Calculated properties

Formula; Space group; Case; Method; Remark; Result
monoclinic thallium chromium vanadium sulfide TlCr2V3S8; Cm, #8; -; r2SCAN meta-GGA; "has imaginary modes; without LO-TO splitting"; highest Γ-point phonon frequency 402 cm^-1
tetragonal hafnium platinum gallium antimonide Hf2Pt2GaSb; I-42d, #122; p-type transport; HSE06 + SOC; -; "Seebeck coefficient α for a doping density of 1e+18/cm³ at 600 K 620 uV/K; Seebeck coefficient α for a doping density of 1e+19/cm³ at 600 K 422 uV/K; Seebeck coefficient α for a doping density of 1e+20/cm³ at 600 K 230 uV/K; Seebeck coefficient α for a doping density of 1e+21/cm³ at 600 K 79 uV/K"